Q: What does transition-state theory on HSE06-D3(BJ)//r²SCAN+rVV10 give for HfCl4 adsorbed on (101)-oriented α-cristobalite SiO2 capped with 4.9 NH2 per nm² of surface (1.63 nm² slab cell, gas phase at 10 Pa) (remark: not checked against measurements; the slab has a lower form; the surface is metastable, as it has a lower form)?
A: The log10 of the equilibrium site occupancy (fraction of sites) by the intact molecule at 250 °C, neglecting reactions is 0.0.

Task: estimate the LAK on r²SCAN geometries result for an O atom (bonded to 4 Zn; 3.15 Å from the defect) at interstitial H (charge -1; as H on metal; nearest metals In at 1.8 Å, Zn at 2.7 Å, Zn at 2.7 Å, Ga at 2.9 Å and Ga at 3.3 Å) in InGaZnO4 in a low-density amorphous state at 5.24 g/cm³ (remark: such values missed their lab check; a learned potential made the glass; usually not the lowest form at this charge).
Answer: ¹⁷O C_Q 1.31 MHz

Q: What does RPBE ΔSCF on r²SCAN+rVV10 geometries give for a Cl atom (in C3H7Cl2Si; bonded to Si, and to Ti of the surface; one of 2 alike) of reacted Si(nPr)Cl3 (split into C3H7Cl2Si (on Ti) and Cl (on Ti)) on clean TiN(100) (adsorbed at a surface density of 0.86 × 10¹⁴ per cm²) (remark: not checked against measurements; other products may be lower)?
A: The core-level Cl 2p3/2 binding-energy shift (relative to Cl bonded to Si in gaseous Si(nPr)Cl3, after adding the adsorbate-free surface's work function) is -3.65 eV.

Task: estimate the binary-encounter-Bethe (BEB) theory on Hartree-Fock orbitals with an ωB97M-V threshold result for gaseous LaEtCl2 (name: dichloro(ethyl)lanthanum) (remark: not checked against measurements; Hartree-Fock's electronic state may differ from DFT's).
Answer: maximum total electron ionization cross section σ_max 17.1 Å² and incident electron energy at maximum ionization cross section 69 eV

Q: What does HSE06 give for wurtzite AlN with Zn on 8.33% of the cation sites and Ti on 8.33% of the cation sites (stress-free, one quasi-random Al40Zn4Ti4N48 cell) (remark: not checked against measurements)?
A: The lattice constant a is 3.140 angstrom and the unit-cell edge c is 4.984 angstrom.

Q: What does PBEsol + Boltzmann transport with a constant mean free path give for Zr3Rh5 (Cmcm) (r2SCAN structure, axes b < c < a) (remark: not checked against measurements)?
A: The transverse orbital magnetoresistance ratio averaged over three axes for field times mean free path of 100 T nm is 1.8 %, the transverse orbital magnetoresistance ratio averaged over three axes for field times mean free path of 1000 T nm is 35 %, the orbital Δρ/ρ (B ∥ I, three-axis average, Bℓ = 100 T nm) is 0.67 % and the orbital Δρ/ρ (B ∥ I, three-axis average, Bℓ = 1000 T nm) is 16 %.

Task: estimate the ωB97M-V//ωB97X-D3(BJ) result for the gas-phase dissociative electron attachment e⁻ + WO2(OMe)2 → WO2(OMe) + OCH3⁻ (remark: not checked against measurements).
Answer: thermodynamic threshold energy at 0 K 3.07 eV

Task: estimate the r²SCAN+rVV10//rev-vdW-DF2 result for the reaction MoF6* + H* → MoF5* + HF* on Si-terminated tetragonal MoSi2(112) precovered with 7.3 H per nm² (1.24 nm² of surface per periodic cell) (remark: the same calculation in rev-vdW-DF2 missed its lab check on clean surfaces' barriers; a lower path, on which other bonds change too, may exist; the clean surface's value is doubtful; it binds differently on the clean surface).
Answer: ETS(covered) − ETS(clean), both relative to the gas phase 0.92 eV

Task: estimate the rev-vdW-DF2 result for SiH3CH3(a) → SiH2CH3(a) + H(a) on the Cu(111) facet.
Answer: dTS(Si-H), breaking bond 1.95 angstrom, modulus of the imaginary harmonic frequency of the transition structure on a rigid slab 471 cm^-1, net Bader charge of the adsorbate at the transition state -0.04 e and ZPE difference between transition state and initial state -0.06 eV

Q: What does PBE0-D3(BJ)//ωB97X-D3(BJ) give for the gas-phase ion-pair formation e⁻ + IrCp(CNMe) → IrCp⁺ + CNMe⁻ (as loosely held pieces) + e⁻ (CNMe: methyl isocyanide) (remark: not checked against measurements; a ground state's spin is unsure)?
A: The thermodynamic threshold energy at 0 K is 9.86 eV.

Task: estimate the r²SCAN+rVV10 result for the etch step (*O)(*Si)(*SiF)SiF + HF(g) → (*O)(*SiF)SiF2 + *SiH (HF breaking the Si-Si back bond; O inserted in one of its back bonds) on F-terminated Si(100)-(2×1) (one F per dimer atom) (computational cell spanning 1.18 nm² in the surface plane).
Answer: ZPE correction to the activation energy from the adsorbed state -0.06 eV, ΔE_ZPE of the transition state vs. separated reactants -0.01 eV, ΔZPE_ads (before reaction) 0.05 eV and ΔZPE of reaction, from isolated reactants to product 0.04 eV

Q: What does r²SCAN+rVV10 give for (001)-oriented polar orthorhombic ZrO2 (space group Pca2_1) between short-circuited (0001)-oriented ruthenium electrodes (8 cation planes thick, hcp Ru strained to fit the film, abrupt single-domain model, polarization counted from cubic fluorite, planes counted from the interface that the polarization points away from) (remark: not checked against measurements; the electrode is strained by up to 5.5%)?
A: The layer-projected DOS at the Fermi energy, cation layer 1 is 0.055 per eV per cation, the layer-projected DOS at the Fermi energy, cation layer 2 is 0.0031 per eV per cation, the layer-projected DOS at the Fermi energy, cation layer 3 is 0.00018 per eV per cation, the layer-projected DOS at the Fermi energy, cation layer 4 is 1.6e-05 per eV per cation, the layer-projected DOS at the Fermi energy, cation layer 5 is 4.5e-05 per eV per cation and the layer-projected DOS at the Fermi energy, cation layer 6 is 0.00053 per eV per cation.